With DFT-r2SCAN, we obtain for InZn3ScO6 in R3m, no. 160 (P = 2 GPa) an a-axis length of 3.344 angstrom, a c of 41.69 angstrom, a mass density of 5.575 g/cm³, an average distance from each atom to its closest neighbor of 1.981 angstrom, a minimum first-shell distance around O of 1.931 angstrom and a longest O bond length in the first coordination shell of 2.192 angstrom. Calculations on SnCd4Se5 in I4/mmm, no. 139 with DFT-r2SCAN yield an a-axis length of 4.066 angstrom, a c of 28.74 angstrom, a mass density of 6.734 g/cm³ and an average distance from each atom to its closest neighbor of 2.831 angstrom. Calculations on NiPt2Co in P2/m, no. 10 (+2.4% isotropic strain within the (001) plane) with DFT-r2SCAN yield an a-axis length of 4.639 angstrom, a length of lattice vector b of 2.774 angstrom, a c of 4.625 angstrom, a mass density of 15.17 g/cm³, an average distance from each atom to its closest neighbor of 2.627 angstrom and a minimum first-shell distance around Pt of 2.627 angstrom. With DFT-HSE06, we obtain for AlB2P2As in Imm2, no. 44 (+0.5% isotropic strain within the (100) plane) an a-axis length of 3.407 angstrom, a length of lattice vector b of 3.454 angstrom, a c of 15.30 angstrom, a mass density of 3.421 g/cm³, an average distance from each atom to its closest neighbor of 2.083 angstrom and a minimum first-shell distance around P of 2.022 angstrom.